* glassy SiN₁.₃₃₃, Ag interstitial (Agᵢ), mean across sites: HSE06 (remark: this method missed its lab check in oxides; a learned potential made the glass; only 3 of 6 sites gave a value) vertical level above valence band (charge +2 to +1) 0.78 eV, vertical level below conduction band (charge +2 to +1) 3.49 eV, vertical level above valence band (charge -1 to 0) 1.56 eV, vertical level below conduction band (charge -1 to 0) 2.81 eV
* glassy In₂₈.₁Ga₉.₁Sn₂.₄O₆₀.₅: r2SCAN+rVV10 (remark: a learned potential made the glass; this method failed its lab check; its conductivities tend to be low) Allen-Feldman thermal conductivity at 300 K 0.790 W/(m K), thermal diffusivity at 300 K 0.314 mm²/s
* glassy Hf₁₉.₅Sc₁₆.₆O₆₃.₉: r2SCAN+rVV10 (remark: a learned potential made the glass; this method failed its lab check; its conductivities tend to be low) Allen-Feldman thermal conductivity (100 K) 0.411 W/(m K), Allen-Feldman thermal conductivity (150 K) 0.596 W/(m K), Allen-Feldman thermal conductivity (200 K) 0.734 W/(m K), Allen-Feldman thermal conductivity (250 K) 0.832 W/(m K), Allen-Feldman thermal conductivity (400 K) 0.986 W/(m K), Allen-Feldman thermal conductivity (500 K) 1.03 W/(m K)
* glassy Hf₂₅.₃Ge₈O₆₆.₇: r2SCAN (remark: a learned potential made the glass) static dielectric constant 14.753